compound & symmetry & system & theory & bulk elastic modulus [GPa] & expt. \\
\hline
HfFeP & Pnma & - & r2SCAN meta-GGA & 171 & - \\
Fe2TiO5 & Cc & - & r²SCAN+U & 202 & - \\
AgCd2FeTe4 & I-42m & - & r²SCAN+rVV10 & 46 & - \\
LiFeP2O7 & C2 & - & r²SCAN+U & 128 & - \\
B1 SrSe & - & no spin & r2SCAN meta-GGA & 45 & SrSe (Fm-3m): bulk modulus = 46.7 GPa (298 K, isothermal) \\
LaGaTcO5 & Pbam & - & r2SCAN meta-GGA & 176 & - \\
MnReN2 & R3m & - & r2SCAN meta-GGA & 231 & - \\
In8As7P & F-43m & - & r²SCAN+rVV10 & 61 & - \\